Calculated properties

PBEsol predicts that Rb2KCu3P2 [R-3m, #166] has a lowest zone-center optical phonon frequency (negative if imaginary) of 58.74 cm⁻¹, a ⟨ε∞⟩ of 7.035, a strong-absorption onset (α = 10 μm⁻¹) of 1.770 eV, a 589 nm reflectivity of 35.17 %, an index of refraction at 589 nm of 3.319 and an extinction coefficient at 589 nm of 1.351. SevenNet-0 (machine-learned potential) gives VFe2 [I4/mmm, #139] a lowest zone-center optical phonon frequency (negative if imaginary) of 170.3 cm⁻¹. PET-OMat-S (machine-learned potential) gives Nb2Ti3N5 [P-6m2, #187] a lowest zone-center optical phonon frequency (negative if imaginary) of 96.40 cm⁻¹. PBEsol gives CsGeBiI6 [P312, #149] a lowest zone-center optical phonon frequency (negative if imaginary) of 14.79 cm⁻¹, a ⟨ε∞⟩ of 4.707 and a static refractive index n(0) averaged over directions of 2.170. PBEsol gives Au4Ag3 [Immm, #71] a lowest zone-center optical phonon frequency (negative if imaginary) of 36.32 cm⁻¹. MACE-MPA-0 (machine-learned potential) predicts that InCr5S8 [C2/m, #12] has a lowest zone-center optical phonon frequency (negative if imaginary) of -28.59 cm⁻¹. PET-MAD-S 1.6 (machine-learned potential) gives 312 MAX phase Hf3SnC2 a lowest zone-center optical phonon frequency (negative if imaginary) of 41.95 cm⁻¹. PBEsol predicts that LaMnSbO6 [P312, #149] has a lowest zone-center optical phonon frequency (negative if imaginary) of 121.8 cm⁻¹. PBEsol gives Tl2LiMnH6 [P-3m1, #164] a lowest zone-center optical phonon frequency (negative if imaginary) of -62.71 cm⁻¹. MACE-MPA-0 (machine-learned potential) predicts that V4C2SnPb [P-6m2, #187] has a lowest zone-center optical phonon frequency (negative if imaginary) of 45.04 cm⁻¹. PET-OMAD-S (machine-learned potential) gives ScAuIn5 [P4/mmm, #123] a lowest zone-center optical phonon frequency (negative if imaginary) of 49.05 cm⁻¹. rVV10 predicts that C12H4F4At2O2 [P-1] has a lowest zone-center optical phonon frequency (negative if imaginary) of 32.80 cm⁻¹.